First-principles data

Calculations on Y2Ir4Ge3Si [P-4m2] with DFT (r2SCAN) yield a formation energy from the elements of -0.90 eV atom⁻¹.
Calculations on Zr₂CI₂ [P3̄m1] with r²SCAN+rVV10 yield a formation energy from the elements of -1.07 eV atom⁻¹.
Calculations on Sc₂UCa₃P₆ [C2/m] with DFT (r2SCAN) yield a formation energy from the elements of -1.43 eV atom⁻¹.
Calculations on Sc₂Ba₂Si₂O [I4/mmm] with r²SCAN+rVV10 yield a formation energy from the elements of -1.45 eV atom⁻¹.
Calculations on AuPd₂AgF₈ [P1̄] with r²SCAN+rVV10 yield a formation energy from the elements of -1.26 eV atom⁻¹.
Calculations on Ru₃La₂Ge₅ [Ibam] with DFT (r2SCAN) yield a formation energy from the elements of -0.68 eV atom⁻¹.
With DFT (r2SCAN), we obtain for Ca2Ir4Ga3Al [P-4m2] a formation energy from the elements of -0.70 eV atom⁻¹.
Calculations on CoSc₂Sb [P2₁/m] with DFT (r2SCAN) yield a formation energy from the elements of -0.61 eV atom⁻¹.
Calculations on BaGaBi [P63mc] with r²SCAN+rVV10 yield a formation energy from the elements of -0.70 eV atom⁻¹.
Calculations on AgCuSbO4 [Imma] with DFT (r2SCAN) yield a formation energy from the elements of -0.98 eV atom⁻¹.
Calculations on PaNiCaS₄ [P2₁/m] with DFT (r2SCAN) yield a formation energy from the elements of -1.61 eV atom⁻¹.
Calculations on BiSr₆P₂I₃ [C2/m] with r²SCAN+rVV10 yield a formation energy from the elements of -1.60 eV atom⁻¹.
Calculations on GaCu₄Pt₅ [P4/mmm] with DFT (r2SCAN) yield a formation energy from the elements of -0.27 eV atom⁻¹.
Calculations on NdAgNa₂I₆ [R3] with r²SCAN+rVV10 yield a formation energy from the elements of -1.26 eV atom⁻¹.
Calculations on Y2WO6 [P42/mnm] with DFT (r2SCAN) yield a formation energy from the elements of -3.23 eV atom⁻¹. As measured, Y2WO6 (P2/c) has a formation enthalpy of -2929 kJ/mol.
Calculations on Pt₂IrRh₅ [I4/mmm] with DFT (r2SCAN) yield a formation energy from the elements of -0.03 eV atom⁻¹.
With r²SCAN+rVV10, we obtain for Cs₄Th₂P₆S₁₈ [P1̄] a formation energy from the elements of -1.11 eV atom⁻¹.
Calculations on C₁₀H₁₈CoN₂O₈ [P2₁/c] with r²SCAN+rVV10 yield a formation energy from the elements of -0.52 eV atom⁻¹.
Calculations on HgTlSbS₃ [P2₁/m] with r²SCAN+rVV10 yield a formation energy from the elements of -0.29 eV atom⁻¹.
Calculations on BaAsSe₂ [C2] with r²SCAN+rVV10 yield a formation energy from the elements of -1.24 eV atom⁻¹.
Calculations on ScHfNi2 [Fm-3m] with DFT (r2SCAN) yield a formation energy from the elements of -0.43 eV atom⁻¹.
Calculations on AgAu2Zn2 [P4/mbm] with DFT (r2SCAN) yield a formation energy from the elements of -0.17 eV atom⁻¹.
Calculations on AgY₄C₂ [Cmcm] with DFT (r2SCAN) yield a formation energy from the elements of -0.33 eV atom⁻¹.
With DFT (r2SCAN), we obtain for Ni₈Ta [I4/mmm] a formation energy from the elements of -0.13 eV atom⁻¹.
Calculations on K3Te2S [P-62m] with r²SCAN+rVV10 yield a formation energy from the elements of -1.02 eV atom⁻¹.
With DFT (r2SCAN), we obtain for FeNi3Zn [C2/m] a formation energy from the elements of -0.11 eV atom⁻¹.
Calculations on NiClF₂ [R3̄m] with r²SCAN+U+rVV10 yield a formation energy from the elements of -1.44 eV atom⁻¹.
With DFT (r2SCAN), we obtain for NiTiZr₄ [P4/mcc] a formation energy from the elements of -0.04 eV atom⁻¹.
With DFT (r2SCAN), we obtain for K₃AsF₆Cl₂ [C2/m] a formation energy from the elements of -2.45 eV atom⁻¹.
With DFT (r2SCAN), we obtain for NaCaHgF6 [P42nm] a formation energy from the elements of -2.59 eV atom⁻¹.
With DFT (r2SCAN), we obtain for PdMgSrGe₂ [I4̄m2] a formation energy from the elements of -0.64 eV atom⁻¹.
Calculations on WV₂I₁₂ [C2/m] with r²SCAN+U+rVV10 yield a formation energy from the elements of -0.30 eV atom⁻¹.